Calculations on Cu2Ga2Se3S [C2] with r2SCAN with spin–orbit coupling (remark: The undoped crystal's own electrons and holes change the coefficient by 10 μV/K or more up to 10¹⁸ per cm³ at 900 K, and the second set's often at heavier doping and lower temperature too. Those values hang on the gap, and on giving electrons and holes the same relaxation time. r2SCAN usually makes a gap too narrow. HSE06 gives these bands a gap of 1.51 eV) yield a σ/τ (undoped, best-conducting axis, 600 K) of 0.0036 ×10¹⁸ per Ω m s, a σ/τ (undoped, best-conducting axis, 900 K) of 0.073 ×10¹⁸ per Ω m s, an undoped σ/τ along the second-best conducting axis at 600 K of 0.0033 ×10¹⁸ per Ω m s, an undoped σ/τ along the second-best conducting axis at 900 K of 0.070 ×10¹⁸ per Ω m s, a σ/τ (no doping, third principal direction, T = 600 K) of 0.0031 ×10¹⁸ per Ω m s and a σ/τ (no doping, third principal direction, T = 900 K) of 0.066 ×10¹⁸ per Ω m s.

Calculations on zirconium monochloride [R-3m, #166] with r2SCAN with spin–orbit coupling (remark: The undoped crystal's own electrons and holes change the coefficient by 10 μV/K or more up to 10²⁰ per cm³ at 300 K, up to 10²⁰ at 600 K and up to 10²¹ at 900 K, and the second set's often at heavier doping and lower temperature too. Those values, of which some even have their sign reversed, hang on the overlap, and on giving electrons and holes the same relaxation time. r2SCAN can close a real gap. HSE06 gives these bands no gap) yield a conductivity-to-relaxation-time ratio (undoped, a direction, 300 K) of 34 ×10¹⁸ per Ω m s, a conductivity-to-relaxation-time ratio (undoped, a direction, 600 K) of 39 ×10¹⁸ per Ω m s, a conductivity-to-relaxation-time ratio (undoped, a direction, 900 K) of 44 ×10¹⁸ per Ω m s, an undoped electrical conductivity over relaxation time along the c axis at room temperature of 0.67 ×10¹⁸ per Ω m s, an undoped electrical conductivity over relaxation time along the c axis at 600 K of 0.45 ×10¹⁸ per Ω m s and an undoped electrical conductivity over relaxation time along the c axis at 900 K of 0.35 ×10¹⁸ per Ω m s.